Simulation summary

* L10 NiCu, biaxial ε∥ = -0.8%, (001) plane: EAM (force field) lowest zone-center optical phonon frequency (negative if imaginary) 181.6 cm⁻¹
* rhombohedral K2Sn2O3: PBE lowest zone-center optical phonon frequency (negative if imaginary) -66.57 cm⁻¹
* rhombohedral GeSe, biaxial ε∥ = +2%, (0001) plane: PBEsol lowest zone-center optical phonon frequency (negative if imaginary) -30.30 cm⁻¹
* Li2NbSbO6 [R-3], keeping the Li2NbBiO6 lattice: SevenNet-l3i5 (machine-learned potential) lowest zone-center optical phonon frequency (negative if imaginary) 139.9 cm⁻¹